First-principles data

crystal & case & method & remark & result \\
\hline
amorphous indium gallium zinc oxide with an atomic ratio of In:Ga:Zn = 2:1:1 & O atom (neighbours Zn at 1.95 Å (which has 4 O), Zn at 2.01 Å (4 O), In at 2.04 Å (4 O), Zn at 2.34 Å (5 O); 3.06 Å from the defect) at an O vacancy (charge 0; the missing O was bonded to 3 In and 1 Zn; nearest metals Zn at 1.7 Å, In at 2.1 Å, In at 2.1 Å, In at 2.6 Å and In at 3.5 Å), 1 eV smearing, energy calibration from the experimental ZnO peak position & LAK with a full core hole on r²SCAN geometries & not checked against measurements; a learned potential made the glass & peak cross-section of the O K-edge absorption (1st of 2 peaks) 1.08 Mb; peak cross-section of the O K-edge absorption (2nd of 2 peaks) 0.57 Mb \\
amorphous InGaZnO4 of low density (5.53 g/cm³) & O atom (neighbours Ga at 1.87 Å (which has 4 O), In at 2.15 Å (5 O), In at 2.19 Å (5 O); 2.86 Å from the defect) at an O vacancy (charge 0; the missing O was bonded to 3 In; nearest metals In at 1.8 Å, In at 2.3 Å, In at 2.3 Å, Ga at 3.6 Å and Zn at 3.6 Å), 1 eV broadening, energy scale calibrated to ZnO's measured peak & LAK with a full core hole on r²SCAN geometries & not checked against measurements; a learned potential made the glass & peak cross-section of the O K-edge absorption (1st of 3 peaks) 0.90 Mb; peak cross-section of the O K-edge absorption (2nd of 3 peaks) 0.70 Mb; peak cross-section of the O K-edge absorption (3rd of 3 peaks) 0.65 Mb \\
amorphous In-Ga-Zn oxide (In:Ga:Zn = 3:1:1) & O atom (neighbours Ga at 1.83 Å (which has 4 O), Ga at 1.89 Å (5 O), Zn at 1.97 Å (5 O)), defect-free, quenched sample 4, 1 eV broadening, energy scale calibrated to ZnO's measured peak & r²SCAN with half a core hole & not checked against measurements; a learned potential made the glass & peak cross-section of the O K-edge absorption (the only peak) 1.67 Mb \\
amorphous indium gallium zinc oxide with an atomic ratio of In:Ga:Zn = 4:1:1 & O atom (neighbours In at 2.06 Å (which has 4 O), Ga at 2.14 Å (5 O), In at 2.19 Å (5 O), Zn at 2.28 Å (5 O); 2.59 Å from the defect) at an O vacancy (charge +2; the missing O was bonded to 3 In and 1 Ga; nearest metals In at 2.2 Å, In at 2.4 Å, Ga at 2.6 Å, In at 2.8 Å and In at 3.8 Å), 1 eV smearing, energy calibration from the experimental ZnO peak position & r²SCAN with half a core hole & not checked against measurements; a learned potential made the glass & peak cross-section of the O K-edge absorption (1st of 4 peaks) 0.85 Mb; peak cross-section of the O K-edge absorption (2nd of 4 peaks) 0.85 Mb; peak cross-section of the O K-edge absorption (3rd of 4 peaks) 0.89 Mb; peak cross-section of the O K-edge absorption (4th of 4 peaks) 0.50 Mb \\
amorphous indium gallium zinc oxide with an atomic ratio of In:Ga:Zn = 10:1:1 & O atom (neighbours In at 2.15 Å (which has 6 O), In at 2.17 Å (5 O), In at 2.26 Å (6 O), In at 2.42 Å (6 O)), defect-free, melt-quenched sample 3, broadened by 1 eV, energy scale aligned to the experimental peak of ZnO & r²SCAN with a full core hole & not checked against measurements; a learned potential made the glass & peak cross-section of the O K-edge absorption (1st of 4 peaks) 0.95 Mb; peak cross-section of the O K-edge absorption (2nd of 4 peaks) 0.90 Mb; peak cross-section of the O K-edge absorption (3rd of 4 peaks) 0.48 Mb; peak cross-section of the O K-edge absorption (4th of 4 peaks) 0.26 Mb \\
amorphous indium gallium zinc oxide with an atomic ratio of In:Ga:Zn = 1:2:1 & O atom (neighbours Ga at 1.85 Å (which has 4 O), Ga at 1.89 Å (4 O), Ga at 1.91 Å (5 O)), defect-free, melt-quenched sample 1, broadened by 1 eV, energy scale aligned to the experimental peak of ZnO & r²SCAN with half a core hole & not checked against measurements; a learned potential made the glass & peak cross-section of the O K-edge absorption (the only peak) 1.45 Mb \\
amorphous indium gallium zinc oxide with an atomic ratio of In:Ga:Zn = 1:1:2 & O atom (of a hydroxyl; neighbours Ga at 1.88 Å (which has 4 O), Zn at 2.04 Å (4 O); H at 0.981 Å; 0.98 Å from the defect) at interstitial H (charge +1; as a hydroxyl; nearest metals Ga at 2.3 Å, Zn at 2.4 Å, Ga at 2.7 Å, Zn at 2.9 Å and Ga at 3.6 Å), 1 eV smearing, energy calibration from the experimental ZnO peak position & LAK with a full core hole on r²SCAN geometries & not checked against measurements; a learned potential made the glass & peak cross-section of the O K-edge absorption (1st of 2 peaks) 1.50 Mb; peak cross-section of the O K-edge absorption (2nd of 2 peaks) 1.09 Mb \\
amorphous oxide of In and Zn in the atomic ratio 1:1 & O atom (neighbours Zn at 2.04 Å (which has 4 O), In at 2.15 Å (6 O), In at 2.18 Å (6 O), In at 2.41 Å (6 O)), defect-free, melt-quenched sample 4, broadened by 1 eV, energy scale aligned to the experimental peak of ZnO & LAK with a full core hole on r²SCAN geometries & not checked against measurements; a learned potential made the glass & peak cross-section of the O K-edge absorption (1st of 2 peaks) 1.15 Mb; peak cross-section of the O K-edge absorption (2nd of 2 peaks) 0.61 Mb \\
amorphous In-Ga-Zn oxide (In:Ga:Zn = 5:1:3) & O atom (of a hydroxyl; neighbours In at 2.18 Å (which has 6 O), Zn at 2.20 Å (6 O), In at 2.25 Å (6 O); H at 0.978 Å; 0.98 Å from the defect) at interstitial H (charge +1; as a hydroxyl; nearest metals In at 2.6 Å, Zn at 2.6 Å, In at 2.6 Å, In at 2.6 Å and In at 2.7 Å), 1 eV broadening, energy scale calibrated to ZnO's measured peak & r²SCAN with half a core hole & not checked against measurements; a learned potential made the glass & peak cross-section of the O K-edge absorption (1st of 2 peaks) 1.14 Mb; peak cross-section of the O K-edge absorption (2nd of 2 peaks) 1.23 Mb \\
amorphous oxide of In and Ga in the atomic ratio 1:1 & O atom (neighbours Ga at 2.11 Å (which has 5 O), In at 2.11 Å (6 O), In at 2.22 Å (5 O), In at 2.28 Å (7 O)), defect-free, melt-quenched sample 4, broadened by 1 eV, energy scale aligned to the experimental peak of ZnO & r²SCAN with a full core hole & not checked against measurements; a learned potential made the glass & peak cross-section of the O K-edge absorption (1st of 2 peaks) 1.21 Mb; peak cross-section of the O K-edge absorption (2nd of 2 peaks) 1.01 Mb \\
amorphous In-Ga-Zn oxide (In:Ga:Zn = 1:1:4) & O atom (neighbours Zn at 2.01 Å (which has 4 O), Zn at 2.02 Å (4 O), Zn at 2.05 Å (4 O), Zn at 2.07 Å (4 O); 1.93 Å from the defect) at an O vacancy (charge +2; the missing O was bonded to 4 Zn; nearest metals Zn at 2.0 Å, Zn at 2.1 Å, Zn at 2.2 Å, Zn at 2.8 Å and Zn at 3.3 Å), 1 eV broadening, energy scale calibrated to ZnO's measured peak & r²SCAN with half a core hole & not checked against measurements; a learned potential made the glass & peak cross-section of the O K-edge absorption (1st of 3 peaks) 1.40 Mb; peak cross-section of the O K-edge absorption (2nd of 3 peaks) 0.72 Mb; peak cross-section of the O K-edge absorption (3rd of 3 peaks) 0.68 Mb \\
amorphous oxide of In and Zn in the atomic ratio 1:3 & O atom (neighbours Zn at 1.97 Å (which has 5 O), Zn at 1.98 Å (4 O), Zn at 2.02 Å (5 O), In at 2.21 Å (6 O)), defect-free, melt-quenched sample 1, broadened by 1 eV, energy scale aligned to the experimental peak of ZnO & r²SCAN with half a core hole & not checked against measurements; a learned potential made the glass & peak cross-section of the O K-edge absorption (1st of 4 peaks) 0.90 Mb; peak cross-section of the O K-edge absorption (2nd of 4 peaks) 0.96 Mb; peak cross-section of the O K-edge absorption (3rd of 4 peaks) 0.93 Mb; peak cross-section of the O K-edge absorption (4th of 4 peaks) 0.79 Mb \\